DFT results

Q: What does harmonic transition-state theory on RPBE//rev-vdW-DF2 give for the reaction Rh(CH2CHCHCH2)(Cp)* → Rh(CH2CHCHCH2)* + (Cp)* on Rh(211) precovered with 1.7 (Cp) per nm² (1.78 nm² cell) (remark: the layer rearranges into a higher form than its reference, and a lower one may exist; the search may have missed a lower arrangement of the layer; may be too fast, as any rise to the separated fragments isn't counted)?
A: The log10 of the reaction probability per collision from the gas (300 °C, if the layer doesn't block it) is -10.8.

Task: estimate the harmonic transition-state theory on rev-vdW-DF2 result for the elementary step HCHO* ⟶ CH2* + O* on a Ru(0001) surface precovered with 2,3-dimethylbutadiene at 1.3 nm⁻² (1.59 nm² cell, dmbd: 2,3-dimethylbutadiene) (remark: this method missed its lab check on clean surfaces' barriers; any barrier to entering the layer is left out).
Answer: log10 of the reaction probability per collision from the gas (300 °C, if the layer doesn't block it) 0.0